First-principles data

| Formula | Symmetry | Case | Functional | Remark | Result |
|---|---|---|---|---|---|
| orthorhombic Ba2SiO4 | Pnma | B substituting for Si, 1 in 4 | AM05 | - | total magnetic moment per cell 1 μB; largest atomic spin magnetic moment 0.511 μB |
| ordered Sr₀.₇₅Ca₀.₂₅O | Pm3̄m, #221 | phosphorus atom occupying an oxygen lattice site (next to 2 Ca and 4 Sr), 1 in 16 | r²SCAN | - | total magnetic moment per cell 1 μB |
| NbOBrI₂ | C2, #5 | neutral bromine vacancy, 30-atom cell | optPBE-vdW | - | total magnetic moment per cell 1.003 μB |
| spinel Ni₂GeO₄ | - | bromine atom occupying an oxygen lattice site, 1 in 16 | PBEsol+U | - | total magnetic moment per cell 15.08 μB; largest atomic spin magnetic moment 1.782 μB |
| ordered Ga₀.₂₅Al₀.₇₅As₀.₅P₀.₅ | Pm, #6 | neutral gallium vacancy, 32-atom cell | r²SCAN | - | total magnetic moment per cell 3.002 μB; largest atomic spin magnetic moment 0.293 μB |
| L12 FeNi₃ | Pm3̄m, #221 | indium atom occupying a nickel lattice site, 1 in 24 | r²SCAN | doubtful | total magnetic moment per cell 40.58 μB |
| ordered In₀.₈Al₀.₂Sb | I4̄, #82 | titanium atom occupying an aluminum lattice site, 1 in 4 | HSE06 | - | total magnetic moment per cell 1 μB |
| CaZr2TeO8 | Cmmm | P substituting for O (next to 1 Ca, 1 O and 2 Zr), 12.5% P | LDA | - | total magnetic moment per cell 0.999 μB; largest atomic spin magnetic moment 0.285 μB |